DFT results

At the SevenNet-l3i5 (machine-learned potential) level, the Mg-Rh-Al compound Mg2RhAl3 in R-3m shows a volume per atom of 17 Å3/atom.
According to GGA-PBEsol, Sr3SeO6 in R-3 (remark: without LO-TO splitting) has a highest optical phonon frequency at Γ of 705 cm-1.
According to evGW0@PBEsol, CdY2SiO6 in R-3 (on the lattice of CdLa2SiO6) has a computed lowest direct band-gap energy E_dir of 5.284 eV.
According to PET-MAD-S 1.6 (machine-learned potential), Rb2Li4PSb in Pmm2 (in the Cs2Li4PSb lattice) has a lowest Γ-point phonon frequency excluding acoustic modes (imaginary reported as negative) of 38.74 cm-1.